Calculated properties

In3Al2BN6 (P31m); TPSS; average electron effective mass 0.12 m_0
Cs2TeSe2 (Cmc21); MACE-MPA-0 (machine-learned potential); formation energy per atom -0.9 eV/atom
LiSbSe2 (P4/nmm), two-dimensional structure, 2 layers; revPBE+D3(BJ); calculated bandgap 0.0 eV
InGaAl2P4 (Cm); DFT (PBEsol); a-axis length 13.05 Å; b 3.933 Å; unit-cell parameter c 6.808 Å; volumetric mass density 3.498 g/cc; ⟨d_NN⟩ 2.377 Å; conventional-cell β 100.0 deg
GeSi5N8 (Pm), carbon replacing nitrogen (site 7 of 8), 6.25% C; DFT (LDA); net spin magnetic moment per cell 1 μ_B; maximum local spin moment 0.217 μ_B
yttrium nitride (P63/mmc), carbon replacing nitrogen, 1 in 24; r²SCAN+rVV10; calculated largest energy gap near the Fermi level 0.515 eV; calculated HOMO-LUMO gap 0.515 eV; vs experiment: undoped YN (Fm-3m): band gap 1.5 eV
Sn2S3Se (Cm); r²SCAN+D3(BJ); average spacing between neighboring layers 6.035 Å
L12 ZrIr3 (Pm-3m), (111) surface, 6.9 Å film; BLYP; density of states within about 0.2 eV of the Fermi energy 1.191 states/eV per atom
CsPbCl2F (Cmmm); PBE+D3; calculated bandgap 2.4 eV
Th2N2BrCl (P21/m), tellurium replacing bromine, 1 in 4; DFT (r2SCAN); calculated largest energy gap near the Fermi level 2.397 eV; calculated HOMO-LUMO gap 0.060 eV
PdNiSi2 (P21), (100) surface, 13.5 Å film; DFT (PBEsol); ⟨d_NN⟩ 2.358 Å; film thickness (nucleus to nucleus) 12.53 Å; minimum interatomic distance 2.304 Å
TaAl (P4/mmm); SevenNet-l3i5 (machine-learned potential); formation energy per atom -0.3 eV/atom; vs experiment: TaAl (phase not stated): formation enthalpy -19.2 kcal/mol (298 K)
CaPtSi3 (I4mm), Ba substituting for Ca, 1 in 5; DFT (PBEsol); energy of substitution 0.3 eV
NbOI2 (C2), sheet, 2 layers; r²SCAN+D3(BJ); ⟨d_NN⟩ 2.332 Å; thickness d from the bottommost to the topmost atom 12.04 Å; average spacing between neighboring layers 7.449 Å
Na3AuS2 (R-3c), neutral vacancy on the sulfur sublattice, 24-atom cell; DFT (PBEsol); largest displacement of a host atom 2.005 Å
zinc silicon nitride (R3m), neutral vacancy on the silicon sublattice, 28-atom cell, from the pure elements; PBE+D3(BJ); E_form 5.4 eV
GaAl2 (C2/m); r²SCAN+D3(BJ); density of states within about 0.2 eV of the Fermi energy 0.364 states/eV per atom
ZnGeN2 (R3m), neutral N interstitial, 28-atom cell, from the pure elements; DFT (LDA) (remark: doubtful: it includes the strain energy of another functional's geometry); E_form 2.5 eV
SiGe5N8 (Cc), neutral vacancy on the nitrogen sublattice (site 2 of 8), 28-atom cell, from the pure elements; PET-OMat-S+D3(BJ) (machine-learned potential); E_form 3.5 eV
Ti2Si3C5 (R3m); PET-MAD-S 1.6+D3(BJ) (machine-learned potential); modulus of rigidity (Hill average) 108.4 GPa; isotropic Young's modulus in the Voigt–Reuss–Hill (VRH) scheme 272.9 GPa; second-order elastic constant C11 374.9 GPa; second-order elastic constant C12 98.49 GPa; second-order elastic constant C13 89.37 GPa; second-order elastic constant C33 392.5 GPa
dinickel germanide (P63/mmc), silicon replacing germanium, 1 in 12; DFT (PBEsol); a-axis length 3.966 Å; unit-cell parameter c 5.006 Å; average distance from the impurity site to the 11 nearest atoms 2.470 Å; relative change in mean atomic volume -0.561 %
Ba2AgSi3 (Fddd), indium replacing silicon (site 2 of 2), 1 in 12; DFT (PBE); energy of substitution 0.7 eV
AlB3P4 (P-43m); DFT (PBEsol); calculated bandgap 0.8 eV
Fe2Ni3Zn (P4/mmm), platinum replacing nickel (site 2 of 4), 16.7% Pt; DFT (LDA); density of states within about 0.4 eV of the Fermi energy 0.796 states/eV per atom; spin polarization P close to the Fermi level -33.52 %; net spin magnetic moment per cell 12.68 μ_B; maximum local spin moment 2.565 μ_B